First-principles data

At the PET-MAD-S 1.6 (machine-learned potential) level, Nb₄Hf₂CN₅ (P3m1, no. 156) shows a K_0 of 242 GPa.